Computed values

Task: estimate the DFT (r2SCAN) result for GaIrCu2 (space group P4/mmm).
Answer: Fermi-level DOS projected onto Cu 3d orbitals (per eV per Cu atom) 0.068, Fermi-level DOS projected onto Ir 5d orbitals (per eV per Ir atom) 0.43, Fermi-level DOS projected onto Ga 4s orbitals (per eV per Ga atom) 0.070 and Fermi-level DOS projected onto Ga 4p orbitals (per eV per Ga atom) 0.18

Q: What does DFT (r2SCAN) give for Au5Ag6Sb (space group C2/m)?
A: The Fermi-level DOS projected onto Ag 4d orbitals (per eV per Ag atom) is 0.041, the Fermi-level DOS projected onto Au 5d orbitals (per eV per Au atom) is 0.092, the Fermi-level DOS projected onto Sb 5s orbitals (per eV per Sb atom) is 0.076 and the Fermi-level DOS projected onto Sb 5p orbitals (per eV per Sb atom) is 0.64.

Q: What does DFT (r2SCAN) give for Ga2PtSr3 (space group Pnma)?
A: The Fermi-level DOS projected onto Sr 4d orbitals (per eV per Sr atom) is 0.55, the Fermi-level DOS projected onto Pt 5d orbitals (per eV per Pt atom) is 0.29, the Fermi-level DOS projected onto Ga 4s orbitals (per eV per Ga atom) is 0.021 and the Fermi-level DOS projected onto Ga 4p orbitals (per eV per Ga atom) is 1.21.

Q: What does DFT (r2SCAN) give for In2Hf2C (space group R-3m)?
A: The Fermi-level DOS projected onto Hf 5d orbitals (per eV per Hf atom) is 0.44, the Fermi-level DOS projected onto In 5s orbitals (per eV per In atom) is 0.038, the Fermi-level DOS projected onto In 5p orbitals (per eV per In atom) is 0.29 and the Fermi-level DOS projected onto C 2p orbitals (per eV per C atom) is 0.057.

Q: What does DFT (r2SCAN) give for CuCa2Si (space group Amm2)?
A: The Fermi-level DOS projected onto Ca 3d orbitals (per eV per Ca atom) is 0.48, the Fermi-level DOS projected onto Cu 3d orbitals (per eV per Cu atom) is 0.057 and the Fermi-level DOS projected onto Si 3p orbitals (per eV per Si atom) is 0.27.

Task: estimate the DFT (r2SCAN) result for Ti5InSe8 (space group C2/m).
Answer: Fermi-level DOS projected onto In 5s orbitals (per eV per In atom) 0.013, Fermi-level DOS projected onto In 5p orbitals (per eV per In atom) 0.15, Fermi-level DOS projected onto Ti 3d orbitals (per eV per Ti atom) 0.84 and Fermi-level DOS projected onto Se 4p orbitals (per eV per Se atom) 0.060

Q: What does DFT (r2SCAN) give for RhZr2Si (space group Pmc21)?
A: The Fermi-level DOS projected onto Zr 4d orbitals (per eV per Zr atom) is 1.02, the Fermi-level DOS projected onto Rh 4d orbitals (per eV per Rh atom) is 0.58 and the Fermi-level DOS projected onto Si 3p orbitals (per eV per Si atom) is 0.18.

Q: What does DFT (r2SCAN) give for IrMg2Si2 (space group C2/m)?
A: The Fermi-level DOS projected onto Ir 5d orbitals (per eV per Ir atom) is 0.33 and the Fermi-level DOS projected onto Si 3p orbitals (per eV per Si atom) is 0.31.

Q: What does DFT (r2SCAN) give for Sn2GeAsP2 (space group Fmm2)?
A: The Fermi-level DOS projected onto Sn 5s orbitals (per eV per Sn atom) is 0.10, the Fermi-level DOS projected onto Sn 5p orbitals (per eV per Sn atom) is 0.16, the Fermi-level DOS projected onto Ge 4s orbitals (per eV per Ge atom) is 0.11, the Fermi-level DOS projected onto Ge 4p orbitals (per eV per Ge atom) is 0.18, the Fermi-level DOS projected onto As 4s orbitals (per eV per As atom) is 0.034 and the Fermi-level DOS projected onto As 4p orbitals (per eV per As atom) is 0.21.

Q: What does r2SCAN+rVV10 give for Y5Ir2Te2 (space group Cmce)?
A: The Fermi-level DOS projected onto Y 4d orbitals (per eV per Y atom) is 0.58, the Fermi-level DOS projected onto Ir 5d orbitals (per eV per Ir atom) is 0.14, the Fermi-level DOS projected onto Te 5s orbitals (per eV per Te atom) is 0.007 and the Fermi-level DOS projected onto Te 5p orbitals (per eV per Te atom) is 0.081.

Q: What does DFT (r2SCAN) give for AuPt2Zr (space group I4/mmm)?
A: The Fermi-level DOS projected onto Zr 4d orbitals (per eV per Zr atom) is 0.52, the Fermi-level DOS projected onto Pt 5d orbitals (per eV per Pt atom) is 0.11 and the Fermi-level DOS projected onto Au 5d orbitals (per eV per Au atom) is 0.073.

Q: What does DFT (r2SCAN) give for Pt5CoAs (space group P4/mmm)?
A: The Fermi-level DOS projected onto Co 3d orbitals (per eV per Co atom) is 0.40, the Fermi-level DOS projected onto Pt 5d orbitals (per eV per Pt atom) is 0.40, the Fermi-level DOS projected onto As 4s orbitals (per eV per As atom) is 0.030 and the Fermi-level DOS projected onto As 4p orbitals (per eV per As atom) is 0.17.

Task: estimate the DFT (r2SCAN) result for Pt3Pd3Hf2 (space group Pmmm).
Answer: Fermi-level DOS projected onto Hf 5d orbitals (per eV per Hf atom) 0.089, Fermi-level DOS projected onto Pd 4d orbitals (per eV per Pd atom) 0.031 and Fermi-level DOS projected onto Pt 5d orbitals (per eV per Pt atom) 0.022

Q: What does DFT (r2SCAN) give for MnMgLaSi2 (space group I-4m2)?
A: The Fermi-level DOS projected onto La 5d orbitals (per eV per La atom) is 0.43, the Fermi-level DOS projected onto La 4f orbitals (per eV per La atom) is 0.070, the Fermi-level DOS projected onto Mn 3d orbitals (per eV per Mn atom) is 0.38 and the Fermi-level DOS projected onto Si 3p orbitals (per eV per Si atom) is 0.16.

Q: What does DFT (r2SCAN) give for SnGaAu4 (space group C2/m)?
A: The Fermi-level DOS projected onto Au 5d orbitals (per eV per Au atom) is 0.081, the Fermi-level DOS projected onto Ga 4s orbitals (per eV per Ga atom) is 0.12, the Fermi-level DOS projected onto Ga 4p orbitals (per eV per Ga atom) is 0.33, the Fermi-level DOS projected onto Sn 5s orbitals (per eV per Sn atom) is 0.085 and the Fermi-level DOS projected onto Sn 5p orbitals (per eV per Sn atom) is 0.40.

Q: What does r2SCAN+rVV10 give for Bi4Y2LaCa (space group P2/m)?
A: The Fermi-level DOS projected onto Ca 3d orbitals (per eV per Ca atom) is 0.24, the Fermi-level DOS projected onto La 5d orbitals (per eV per La atom) is 0.25, the Fermi-level DOS projected onto La 4f orbitals (per eV per La atom) is 0.073, the Fermi-level DOS projected onto Y 4d orbitals (per eV per Y atom) is 0.18, the Fermi-level DOS projected onto Bi 6s orbitals (per eV per Bi atom) is 0.003 and the Fermi-level DOS projected onto Bi 6p orbitals (per eV per Bi atom) is 0.52.